Calculated properties

Ag<sub>7</sub>In<sub>3</sub> (C2/m), (100)-oriented surface, 7.3 Å thick film; PBEsol; DOS within ~0.2 eV of E<sub>F</sub> 0.472 states/eV per atom